Computed values

formula & space group & case & method & remark & surface energy [J/m²] \\
\hline
trigonal CsMnVCl6 & P312, #149 & (11-20) slab, 6.3 Å thick layer & r2SCAN+rVV10 & doubtful: it includes the strain energy of another functional's geometry & 0.2 \\
ScAu8Ga2 & P-1 & (100) surface, 9.9 Å film & PBEsol & - & 1.1 \\